Calculated properties

LDA gives perovskite-type SrZrO3 in which calcium replaces 6 of the strontium atoms in 8 formula units (single SQS cell, stress σ = 0, SG P21/m, pseudocubic setting with a ≤ b ≤ c) (remark: the same calculation in r2SCAN+rVV10 missed its lab check) a soft TO mode frequency for E ∥ a of 95 1/cm, a frequency of the soft mode polarized along b of 106 1/cm, a frequency of the soft mode polarized along c of 196 1/cm, a fraction of the a-axis ionic permittivity due to the soft mode of 0.46, a Δε_soft/ε_ion along b of 0.17 and a soft-mode share of the c-axis lattice permittivity of 0.22.